Calculations on Au2AgAl [P4/mmm] (on the lattice of Au2AgZn) with DFT (PBEsol) yield a product of resistivity and electron mean free path in the ab plane of 9.766 10⁻¹⁶ Ω m² and an out-of-plane (c-axis) ρλ product of 10.63 10⁻¹⁶ Ω m².
With DFT (PBEsol), we obtain for NbRhZn [I4mm] a product of resistivity and electron mean free path in the ab plane of 14.44 10⁻¹⁶ Ω m² and an out-of-plane (c-axis) ρλ product of 13.85 10⁻¹⁶ Ω m².
Calculations on W$_2$Si [P-3m1, no. 164] (on the lattice of W2Al) with DFT (r2SCAN) yield a product of resistivity and electron mean free path in the ab plane of 7.422 10⁻¹⁶ Ω m² and an out-of-plane (c-axis) ρλ product of 5.531 10⁻¹⁶ Ω m².
With DFT (r2SCAN), we obtain for AgZrSe$_2$ [P-3m1, no. 164] a product of resistivity and electron mean free path in the ab plane of 13.06 10⁻¹⁶ Ω m² and an out-of-plane (c-axis) ρλ product of 108.4 10⁻¹⁶ Ω m².
Calculations on IrNi$_2$InB [P4/mmm, no. 123] with DFT (PBEsol) yield a product of resistivity and electron mean free path in the ab plane of 11.73 10⁻¹⁶ Ω m², an out-of-plane (c-axis) ρλ product of 13.32 10⁻¹⁶ Ω m², a ν$_H$ of 0.369, a longitudinal wave speed c$_L$ in a polycrystal of 5.005 km s⁻¹, an isotropic aggregate V$_S$ of 2.277 km s⁻¹ and an elastic Debye temperature θ$_D$ of 329.4 K.
Calculations on TaRh$_2$Ga [P4/mmm, no. 123] (on the lattice of VRh2Ga) with DFT (PBEsol) yield a product of resistivity and electron mean free path in the ab plane of 8.121 10⁻¹⁶ Ω m² and an out-of-plane (c-axis) ρλ product of 9.256 10⁻¹⁶ Ω m².
With DFT (PBEsol), we obtain for LaRh$_2$Si$_2$N [I4/mmm, no. 139] a product of resistivity and electron mean free path in the ab plane of 14.96 10⁻¹⁶ Ω m², an out-of-plane (c-axis) ρλ product of 15.33 10⁻¹⁶ Ω m², a ν$_H$ of 0.308, a longitudinal wave speed c$_L$ in a polycrystal of 6.218 km s⁻¹, an isotropic aggregate V$_S$ of 3.273 km s⁻¹ and an elastic Debye temperature θ$_D$ of 435.9 K.
Calculations on SrCaCuGa [R3m, no. 160] with DFT (r2SCAN) yield a product of resistivity and electron mean free path in the ab plane of 17.88 10⁻¹⁶ Ω m² and an out-of-plane (c-axis) ρλ product of 18.96 10⁻¹⁶ Ω m².
With DFT (PBEsol), we obtain for TaWTiC$_3$ [R3, no. 146] a product of resistivity and electron mean free path in the ab plane of 7.215 10⁻¹⁶ Ω m², an out-of-plane (c-axis) ρλ product of 8.999 10⁻¹⁶ Ω m², a ν$_H$ of 0.304, a longitudinal wave speed c$_L$ in a polycrystal of 6.439 km s⁻¹, an isotropic aggregate V$_S$ of 3.419 km s⁻¹ and an elastic Debye temperature θ$_D$ of 516.6 K.
Calculations on Ca2LaY [P4mm] with DFT (r2SCAN) yield a product of resistivity and electron mean free path in the ab plane of 23.76 10⁻¹⁶ Ω m² and an out-of-plane (c-axis) ρλ product of 32.49 10⁻¹⁶ Ω m².
Calculations on Hf$_2$RuNi [P4/mmm, no. 123] (on the lattice of Hf2RuRh) with DFT (r2SCAN) yield a product of resistivity and electron mean free path in the ab plane of 12.68 10⁻¹⁶ Ω m² and an out-of-plane (c-axis) ρλ product of 8.074 10⁻¹⁶ Ω m².
Calculations on LaPtNiZn [R3m, no. 160] with DFT (PBEsol) yield a product of resistivity and electron mean free path in the ab plane of 12.91 10⁻¹⁶ Ω m² and an out-of-plane (c-axis) ρλ product of 22.38 10⁻¹⁶ Ω m².